formula, case, theory, remark, harmonic wavenumber [cm-1]
amorphous InGaZnO4 slab bearing 6.9 OH per square nanometer of surface, "band of the scissor of SiH2 bonded to N and O (one mode per cell) at the reacting site before the step O-SiH2(NHtBu)* + H2O → O-SiH2(OH)* + tBuNH2 (earlier: SiH2(NHtBu)2 binds at O-H and loses NHtBu as tBuNH2), supercell cross-section 1.2 nm²", DFT (PBEsol), "such values missed their lab check in r2SCAN+rVV10; one small patch, and a learned potential made the glass", 897